Compound & Symmetry & System & Theory & Remark & Shortest distance between two atoms [Å] \\
\hline
monoclinic Ca$_{2}$HfPbO$_{6}$ & P2$_{1}$/c & - & HSE06 & - & 2.074 \\
monoclinic NbPt$_{4}$Pd$_{2}$ & C2/m & - & r2SCAN & - & 2.732 \\
SrIn2I4 & C2/m & - & HSE06 & - & 3.245 \\
monoclinic U$_{2}$SbAsSe$_{2}$ & P2$_{1}$/m & - & PBEsol & - & 2.727 \\
Hg3Zn2Se2Te3 & Cm & - & r2SCAN & - & 2.473 \\
monoclinic Au$_{8}$Ga$_{2}$Sb & C2/m & - & PBEsol & - & 2.608 \\
cubic Cr (001) surface & Pm-3n & 12.9 Å film & r2SCAN & doubtful & 2.194 \\
monoclinic LaHfNbN$_{3}$ & P2$_{1}$/m & - & r2SCAN & - & 2.148 \\
orthorhombic In$_{2}$TeMoO$_{8}$ (010) surface & Cmmm & 3.5 Å film & r2SCAN & doubtful: the cell's symmetry or starting geometry may have kept it from a lower structure & 1.905 \\
monoclinic CdSnZn$_{2}$Te$_{4}$ & C2/m & - & r2SCAN & - & 2.867 \\
monoclinic InGa$_{2}$AlSe$_{6}$ & C2/c & - & r2SCAN & - & 2.380 \\
monoclinic VInF$_{3}$ & C2/m & - & r2SCAN & - & 1.919 \\
monoclinic Y$_{2}$IrNi & P2$_{1}$/m & - & r2SCAN & - & 2.538 \\
Sr2AgAl & P21/m & - & r2SCAN & - & 2.639 \\
orthorhombic AgCuF$_{3}$ (100) surface & Pnma & 5.5 Å film & PBEsol & doubtful: the cells may differ in a second way, such as a distortion that only some of them made, so their differences needn't come from the stated change & 1.828 \\
monoclinic InGa$_{4}$As$_{5}$ & Cm & - & HSE06 & - & 2.451 \\
monoclinic Mg$_{2}$CdZnSe$_{4}$ & Cm & - & HSE06 & - & 2.492 \\
Cu2InSi & P21/m & - & r2SCAN & - & 2.403 \\
monoclinic Mg$_{2}$B & C2/m & - & r2SCAN & - & 1.819 \\
monoclinic In$_{3}$Al$_{2}$P$_{5}$ & Cm & - & HSE06 & - & 2.362 \\
monoclinic CoPdAs$_{6}$ & C2/m & - & PBEsol & - & 2.318 \\
SrAu3Sn2 & C2/m & - & r2SCAN & - & 2.698 \\
Mg8Rh2Au & C2/m & - & r2SCAN & - & 2.651 \\
monoclinic Cd$_{3}$S$_{2}$Se & Cc & - & HSE06 & - & 2.547 \\
B-Ta$_{2}$O$_{5}$ & C2/c & - & r2SCAN & - & 1.843 \\
monoclinic LaPdAuSn$_{2}$ & P2$_{1}$/m & - & r2SCAN & - & 2.595 \\
rhombohedral CsPbAs & R3m & - & HSE06 & - & 2.848 \\
monoclinic La$_{3}$NiCu$_{3}$ & C2/m & - & r2SCAN & - & 2.449 \\
monoclinic CsTlF$_{2}$ & C2/m & - & HSE06 & - & 2.363 \\
Y4CTe2 & C2/m & - & r2SCAN & - & 2.444 \\
monoclinic Mg$_{2}$La$_{3}$In$_{4}$ & C2/m & - & r2SCAN & - & 2.883 \\